A15 V$_{3}$Au, -1% strain applied along the [110] axis
functional: MS-B86bl
average DOS within approximately ±0.2 eV of the Fermi level: 1.610 states/eV per atom

tetragonal Rh$_{4}$CuZnGa$_{2}$ (space group P4/mmm), P4/mmm atomic arrangement with 33% mixed pairs
functional: r²SCAN
average volume per atom: 13.3 Å³ per atom

V5Se2 (space group I4/mmm), +1.5% shear strain between [100] and [001]
functional: vdW-DF
average DOS within approximately ±0.2 eV of the Fermi level: 0.944 states/eV per atom

tetragonal Ag$_{2}$ZnSiTe$_{4}$ (space group I-42m)
functional: r²SCAN
cell parameter a: 6.088 Å
unit-cell edge length c: 12.92 Å
density: 5.684 g/cc
average nearest-neighbor distance: 2.622 Å

tetragonal Nb$_{7}$Cu (space group I4/mmm)
functional: GFN1-xTB (tight binding)
K$_{0}$: 97 GPa

triclinic Si$_{3}$Ge$_{5}$O$_{16}$ (space group P1), at 1.5 gigapascals
functional: PBEsol+D3(BJ)
calculated energy band gap: 3.97 eV

rhombohedral Pb$_{7}$S$_{2}$Se$_{2}$Te$_{3}$ (space group R-3m)
functional: r²SCAN
cell parameter a: 4.435 Å
unit-cell edge length c: 75.92 Å
density: 7.917 g/cc
average nearest-neighbor distance: 3.101 Å

rhombohedral Ta$_{2}$GaSe$_{2}$ (space group R-3m), ε$_{biax}$ = +1.5% in the (0001) plane
functional: LDA
average DOS within approximately ±0.2 eV of the Fermi level: 0.455 states/eV per atom